Computed values

the rhombohedral Os5Pd2(0001) surface (R-3m) was studied in r²SCAN (remark: on (0001), next to Pd), where its barrier to splitting adsorbed H2 in r2SCAN equals 0.11 eV, its transition-state energy for splitting H2 in r2SCAN equals -0.04 eV and its energy of H2's fragments side by side in r2SCAN equals -0.69 eV.